First-principles data

B₂NP (P3m1)
functional: DFT (r2SCAN)
hole effective mass mh* harmonically averaged over directions: 0.311 m₀

MgB₂ZrO₆ (R-3)
functional: DFT (PBE)
hole effective mass mh* harmonically averaged over directions: 2.109 m₀

TiSi₃O₈ (P3)
functional: DFT (PBE)
remark: doubtful
hole effective mass mh* harmonically averaged over directions: 1.981 m₀

InS, sheet, -0.5% biaxial strain in its plane
functional: PW91
hole effective mass mh* harmonically averaged over directions: 0.591 m₀
strain energy per atom: 0.296 meV/atom
avg. in-plane σ2D (tension > 0): -0.179 N/m

InAl₂PAs₂ (Imm2)
functional: mBJ
hole effective mass mh* harmonically averaged over directions: 0.295 m₀

zinc blende silver bromide, +0.5% biaxial strain in the (001) plane
functional: PBEsol+D3(BJ)
hole effective mass mh* harmonically averaged over directions: 0.434 m₀
strain energy per atom: -0.025 meV/atom
average in-plane normal stress (+ tensile, − compressive): 0.018 GPa
experimental value: unstrained AgBr (Fm-3m): hole mass = 1.1 m_e (polaron mass, cyclotron resonance)

SnZr₂SiO₈ (Cmm2)
functional: r2SCAN+rVV10
hole effective mass mh* harmonically averaged over directions: 2.009 m₀

Pb₄SnTe₅ (I4/mmm)
functional: DFT (PBEsol)
hole effective mass mh* harmonically averaged over directions: 0.102 m₀
isotropic shear modulus μ (Hill approximation): 27.92 GPa
Young's modulus (Voigt–Reuss–Hill average): 69.45 GPa
stiffness matrix element C11: 81.01 GPa
stiffness matrix element C12: 50.53 GPa

Pb₂ZrTiO₆ (PZT 50/50) (R3m), -3% uniaxial strain along [0001], other dimensions held
functional: AM05
hole effective mass mh* harmonically averaged over directions: 0.543 m₀

In2GaAlS6 (P-6m2)
functional: DFT (r2SCAN)
remark: doubtful
hole effective mass mh* harmonically averaged over directions: 0.498 m₀

cubic silicon nitride, at 4 GPa
functional: DFT (PBE)
remark: doubtful
hole effective mass mh* harmonically averaged over directions: 0.770 m₀

BaSr₂Ti₃O₉ (P-3m1), +0.5% biaxial strain in the (0001) plane
functional: mBJ
hole effective mass mh* harmonically averaged over directions: 1.361 m₀

Li2Sr6SbAsO12 (R-3), +1.6% biaxial strain in the (11-20) plane, other dimensions held
functional: DFT (r2SCAN)
remark: doubtful
hole effective mass mh* harmonically averaged over directions: 2.228 m₀

BPO4 (P1), -3% biaxial strain in the (001) plane
functional: DFT (PBEsol)
hole effective mass mh* harmonically averaged over directions: 4.116 m₀
strain energy per atom: 9.511 meV/atom
average in-plane normal stress (+ tensile, − compressive): -5.198 GPa

AlPb₂NbO₆ (Pmm2)
functional: DFT (r2SCAN)
hole effective mass mh* harmonically averaged over directions: 0.513 m₀

CsLiCrO₄ (cesium lithium chromate) (F-43m)
functional: DFT (PBE)
remark: doubtful
hole effective mass mh* harmonically averaged over directions: 2.978 m₀

Sr2AlTaO6 (P4/mmm), +1.5% biaxial strain in the (110) plane
functional: rev-vdW-DF2
remark: doubtful
hole effective mass mh* harmonically averaged over directions: 1.271 m₀

Pb3MgS4 (R-3m)
functional: DFT (PBEsol)
remark: doubtful: the gap is so narrow that the bands may be inverted
hole effective mass mh* harmonically averaged over directions: 0.176 m₀

BaSrHf2O6 (P4/mmm), on the lattice of BaSrTi2O6
functional: DFT (PBEsol)
remark: doubtful
hole effective mass mh* harmonically averaged over directions: 0.558 m₀

CsLiZnF₄ (P4/mmm), at 4 GPa
functional: DFT (r2SCAN)
hole effective mass mh* harmonically averaged over directions: 1.501 m₀

BiAlO₃ (P6₃/mmc), on the lattice of LuAlO3
functional: r2SCAN+rVV10
hole effective mass mh* harmonically averaged over directions: 1.199 m₀

α-LiH₂N
functional: DFT (PBEsol)
hole effective mass mh* harmonically averaged over directions: 3.889 m₀

Ge₃Si₇ (Cm), +2.4% uniaxial strain along [100]
functional: GFN1-xTB (tight binding)
hole effective mass mh* harmonically averaged over directions: 0.241 m₀
strain energy per atom: 4.640 meV/atom
uniaxial tensile stress (negative in compression): 2.708 GPa

wurtzite cadmium selenide (P6₃mc)
functional: DFT (PBE)
hole effective mass mh* harmonically averaged over directions: 0.196 m₀
experimental value: hole mass = 0.6 m_e

MgCdZn8Se10 (P3m1)
functional: DFT (PBEsol)
hole effective mass mh* harmonically averaged over directions: 0.416 m₀

TeI (tellurium monoiodide), isolated sheet, +0.75% biaxial strain in its plane
functional: PBE+D3
hole effective mass mh* harmonically averaged over directions: 1.117 m₀

YGaN₂ (I4₁/amd), on the lattice of YAlN2
functional: DFT (PBEsol)
hole effective mass mh* harmonically averaged over directions: 0.529 m₀

Na2Hf3Cl8 (R3m)
functional: DFT (PBEsol)
hole effective mass mh* harmonically averaged over directions: 1.573 m₀

HfZrSe₄, isolated sheet, +3% uniaxial strain along a shortest lattice vector
functional: DFT (r2SCAN)
hole effective mass mh* harmonically averaged over directions: 0.199 m₀
strain energy per atom: 7.738 meV/atom
uniaxial stress as force per unit width (positive for tension): 1.979 N/m

BaSrMg₄Sb₄ (P-3m1)
functional: revPBE
hole effective mass mh* harmonically averaged over directions: 0.234 m₀

GaAl₂As₃ (P3m1), -1.6% uniaxial strain along [1-100]
functional: DFT (PBEsol)
hole effective mass mh* harmonically averaged over directions: 0.168 m₀
strain energy per atom: 2.024 meV/atom
uniaxial tensile stress (negative in compression): -1.723 GPa

ZnTlGaO₄ (R3m), +1% uniaxial strain along [11-20]
functional: vdW-DF-cx
remark: doubtful
hole effective mass mh* harmonically averaged over directions: 1.944 m₀